Calculated properties

Calculations on an O atom (neighbours Zn at 1.95 Å (which has 4 O), Zn at 1.95 Å (4 O), Zn at 2.02 Å (4 O), Zn at 2.04 Å (4 O); 3.45 Å from the defect) at an O vacancy (charge 0; the missing O was bonded to 1 In, 1 Ga and 1 Zn; nearest metals Zn at 1.4 Å, Ga at 1.7 Å, In at 1.9 Å, Zn at 2.8 Å and Zn at 3.4 Å) in a-InGaZnO₄ (low density, 5.53 g/cc) (1 eV broadening applied, energy calibrant: measured ZnO peak) with LAK with a full core hole on r2SCAN geometries (remark: such values missed their lab check; a learned potential made the glass) yield an oxygen K-edge photoabsorption onset (defined by σ reaching 0.25 Mb) of 532.00 eV, an O K-edge XAS centroid (528–548 eV) of 538.56 eV, a position of the 1st of 4 absorption peaks at the O K edge of 533.9 eV, an O K-edge absorption peak energy (2nd of 4 peaks) of 536.6 eV, a position of the 3rd of 4 oxygen K-edge X-ray absorption peaks of 539.0 eV and a X-ray absorption peak energy Ep (O K edge, 4th of 4 peaks) of 544.1 eV.